{"formula": "PInO3", "sg": "Pnma", "xc": "r2SCAN", "hole mass (harmonic mean over directions) [m_e]": 2.091, "shear modulus (Hill average) [GPa]": 56.46, "Young's modulus (Hill average) [GPa]": 145.5, "Poisson's ratio (Hill average)": 0.288, "longitudinal speed of sound in a polycrystal [km/s]": 5.979}